First-principles data

* SrAu2Ga (Pnma): r2SCAN meta-GGA modulus of the gallium nuclear quadrupole coupling e²Qq/h 24.2 MHz, Ga NQR frequency ν_NQR (highest line) 12.1 MHz
* Dy3HfRb3Se8 (R-3m, #166): r2SCAN+rVV10 electron effective mass m* 0.61 m_0
* hexagonal Ge3Nb5: r2SCAN meta-GGA nearest-neighbour Nb–Ge distance 2.63 Å, shortest Nb–Nb bond length 2.65 Å
* Al5IrLa (P4/mmm, #123): r2SCAN meta-GGA lanthanum 5d occupation number per atom 2.9, EF-referenced center of mass of the occupied La 5d partial DOS -2.51 eV, lanthanum 4f occupation number per atom 0.2, EF-referenced center of mass of the occupied La 4f partial DOS -1.59 eV, iridium 5d occupation number per atom 8.2, EF-referenced center of mass of the occupied Ir 5d partial DOS -3.54 eV
* SiW (P4/nmm, #129): r2SCAN meta-GGA E_form -0.23 eV atom⁻¹
* Ca4As2Te (Fd-3m): HSE06 hybrid DFT calculated Eg 2.08 eV
* Al6O16Sr4W (I-43m, #217): r2SCAN + SOC spin splitting of the valence band 0.00 meV, spin-splitting energy ΔE (CB) 0.00 meV
* C11H19NO (P-1, #2): r2SCAN+rVV10 splitting of the top two valence bands 0.14 eV
* CrVMoO6 (P42nm): r2SCAN+U mean Bader atomic volume of chromium 7.6 Å³, mean Bader atomic volume of vanadium 6.9 Å³, mean Bader atomic volume of molybdenum 9.3 Å³, mean Bader atomic volume of oxygen 11.5 Å³
* CaMnP2O7 (P-1): r2SCAN+U stiffness matrix element C24 -5.1 GPa, stiffness matrix element C25 3.8 GPa, stiffness matrix element C26 20.3 GPa, stiffness matrix element C34 -3.1 GPa, stiffness matrix element C35 -10.0 GPa, stiffness matrix element C36 -1.0 GPa
* AlHf4Sn (I422, #97), 119Sn Mössbauer parameters: r2SCAN meta-GGA Sn isomer shift δ (vs. CaSnO3 or SnO2) 1.60 mm/s, tin quadrupole splitting Δ -0.71 mm/s, main component Vzz of the EFG tensor at Sn 8.60 ×10²¹ V/m², asymmetry parameter of the electric field gradient at Sn 0.00
* Li2AgUCl8 (P-1): r2SCAN+U hole effective mass mh* at 4° from [001] 2.6 m_0, mh* (18° from a*) 13 m_0, hole mass along an axis tilted 25° from [110] 39 m_0
* Ga4RhSc (Cmcm, #63): r2SCAN meta-GGA (ρλ)_max (worst transport axis) 29.1 ×10⁻¹⁶ Ω m²
* AsCaSbSrZn (Cmc21, #36): HSE06 hybrid DFT calculated Eg 0.98 eV
* Ag4Al5 (C2/m): r2SCAN meta-GGA real part of the dielectric constant at a wavelength of 633 nm -25, Im(ε) at 633 nm 17
* Sc3MgFe8 (R3m): r2SCAN meta-GGA plasma frequency ωp 3.14 eV, rms Fermi velocity ⟨v_F²⟩^(1/2) 3.36 ×10⁵ m/s, λ × ρ0 21.3 ×10⁻¹⁶ Ω m², smallest intraband plasma frequency 3.12 eV, ωp,max 3.16 eV, resistivity × MFP along the best axis 20.3 ×10⁻¹⁶ Ω m²
* BLa3O9Tc (P63, #173): r2SCAN meta-GGA nearest-neighbour B–O distance 1.38 Å, nearest-neighbour Tc–O distance 1.91 Å, nearest-neighbour La–O distance 2.44 Å
* AgRhS2 (R-3m, #166): r2SCAN meta-GGA silver 4d occupation number per atom 9.8, VBM-referenced center of mass of the occupied Ag 4d partial DOS -3.72 eV, rhodium 4d occupation number per atom 7.8, VBM-referenced center of mass of the occupied Rh 4d partial DOS -2.42 eV, sulfur 3p occupation number per atom 4.5, VBM-referenced center of mass of the occupied S 3p partial DOS -3.55 eV
* PtSi3Y2 (P6/mmm, #191): r2SCAN meta-GGA DOS at EF with SOC 0.36 per eV per atom, E_coh with spin-orbit coupling 5.63 eV atom⁻¹
* Pt8W (I4/mmm, #139): r2SCAN meta-GGA tungsten 5d occupation number per atom 4.7, EF-referenced center of mass of the occupied W 5d partial DOS -4.30 eV, platinum 5d occupation number per atom 8.9, EF-referenced center of mass of the occupied Pt 5d partial DOS -3.74 eV
* F6PbSi (R-3m, #166): HSE06 hybrid DFT calculated Eg 7.69 eV
* Cu2Sn4Sr3 (C2/m, #12): r2SCAN meta-GGA mean imaginary dielectric constant ε₂ due to interband transitions at wavelengths of 800 to 2500 nm 15
* PrTbH2I4 (P-6m2): r2SCAN+rVV10 shifted to the HSE06 gap (remark: 4f levels left out) lowest photon energy with direct absorption coefficient α_dir ≥ 1 μm⁻¹ 3.75 eV, calculated absorption edge offset above Eg 0.22 eV, lowest photon energy with direct absorption coefficient α_dir ≥ 10 μm⁻¹ 4.11 eV, direct-transition absorption coefficient α(589 nm) 0.00 per μm, theoretical maximum power conversion efficiency of a 0.5 μm thick solar cell from direct absorption 0.3 %
* Ni3P4RuY2 (P-4m2, #115): r2SCAN meta-GGA phosphorus 3p occupation number per atom 3.7, EF-referenced center of mass of the occupied P 3p partial DOS -5.07 eV